| crystal | space group | case | method | result |
|---|---|---|---|---|
| MgZn2O3 | Cm | - | MACE-MPA-0 (machine-learned potential) | total-energy difference E − E(ordered Imm2) -0.872 meV atom⁻¹ |
| Na2HgO2 | I4/mmm | +2.4% [100]/[001] shear strain | HSE06@PBE | computed bandgap 3.19 eV |
| W2S3Te | P3m1 | -0.5% uniaxial strain along [1-100] | DFT-LDA | computed bandgap 0.49 eV |
| Nb4TiN5 | I4/mmm | (100) plane strained biaxially by +1% | r2SCAN+D3(BJ) | atomic volume 10.5 Å^3/atom |
| AuCrO2 | C2/m | - | r2SCAN meta-GGA | Debye temperature from elastic constants 359.2 K |
| berndtite (SnS2) | P-3m1 | biaxially strained by +1.6% in the (0001) plane, cell otherwise fixed | PBE+D3(BJ) | direction-averaged hole mass m_h (harmonic mean) 0.470 m_0; strain energy E_s 5.492 meV atom⁻¹; mean in-plane stress σ_∥ (positive = tensile) 2.353 GPa |
| InSe | - | 2D sheet, strained +3% along both in-plane axes | PET-MAD-S 1.6 (machine-learned potential) | strain energy E_s 12.64 meV atom⁻¹; mean in-plane 2D stress (positive = tensile) 1.796 N/m |
| La2PdCuSb4 | P-4m2 | biaxially strained by +3% in the (001) plane, cell otherwise fixed | PET-MAD-S 1.6 (machine-learned potential) | strain energy E_s 18.81 meV atom⁻¹; mean in-plane stress σ_∥ (positive = tensile) 3.708 GPa |